DFT results

An O atom (neighbours Ga at 1.87 Å (which has 4 O), Ga at 2.02 Å (5 O), In at 2.27 Å (6 O); 5.47 Å from the defect) at an O vacancy holding one H (charge 0; as H on metal; the missing O was bonded to 2 In, 1 Ga and 1 Zn; nearest metals Ga at 1.8 Å, Zn at 2.0 Å, In at 2.3 Å, In at 3.6 Å and In at 3.7 Å) in amorphous InGaZnO4 (cooled at 270 K/ps) was studied in r²SCAN (remark: a learned potential made the glass; this form is never the stable one in HSE06), where its net s spin on the atom (in its PAW sphere) equals 0.009 electrons and its net p spin on the atom (in its PAW sphere) equals 0.051 electrons.